Simulation summary

optB88-vdW//rev-vdW-DF2 gives CH2C(C)C(C)CHCHCC adsorbed on Ru(0001) (remark: the same calculation in rev-vdW-DF2 missed its lab check) a formation energy relative to CH4(g) and H2(g) of 9.46 eV. GGA-PBEsol predicts that a single Mn adatom on Ir(111) (remark: the same calculation in r2SCAN+rVV10 missed its lab check on barriers) has a surface migration energy by the hopping mechanism, easiest direction of 0.213 eV.